First-principles data

With ωB97X-D3(BJ), we obtain for the vapor-phase conversion of TaH(CH$_3$)$_2$Cl$_2$ and AlH$_3$ into TaH$_2$(CH$_3$)Cl$_2$ and AlH$_2$(CH$_3$) by exchange of ligands a d(Ta–H) of the new bond in the first product of 1.75 Å, a Mayer bond order of the new Ta-H bond in the first product of 0.99, a Hirshfeld charge q(Ta) in the first product of 0.59 e, a r_Al–C (new bond in product 2) of 1.95 Å, a MBO(Al–C) for the new bond in the second product of 1.07 and a Hirshfeld partial charge q(Al) in the second product of 0.52 e.
Calculations on the gas-phase ligand exchange TaHBr4 + BH3 → TaH2Br3 + BH2Br with ωB97X-D3(BJ) yield a d(Ta–H) of the new bond in the first product of 1.74 Å, a Mayer bond order of the new Ta-H bond in the first product of 0.97, a Hirshfeld charge q(Ta) in the first product of 0.48 e, a r_B–Br (new bond in product 2) of 1.89 Å, a MBO(B–Br) for the new bond in the second product of 1.34 and a Hirshfeld partial charge q(B) in the second product of 0.15 e.